Calculated properties

Task: estimate the r2SCAN meta-GGA result for an extra Y atom in amorphous Ni60Nb40 (relaxed from the largest voids, mean over sites) (remark: a learned potential made the glass).
Answer: net atomic charge of Y at its resting site from Bader analysis 1.45 e, Bader volume of Y at rest 13.8 Å^3, magnetic moment of Y at rest 0 μ_B and d$_{min}$(Y–X) at rest, X = any neighbouring atom 2.58 Å

Q: What does r2SCAN meta-GGA give for vacancy-assisted Y migration in cubic iridium (Ir) (Fm$\bar{3}$m, No. 225) (substitutional on the Ir site, paired with V_Ir)?
A: The net atomic charge of Y from Bader analysis, lowest-energy state is 1.67 e, the μ(Y) in the lowest-energy state is 0 μ_B, the defect-induced volume change upon relaxation, lowest-energy state is 3.2 Å^3 and the minimum Y-Ir distance in the ground state is 2.71 Å.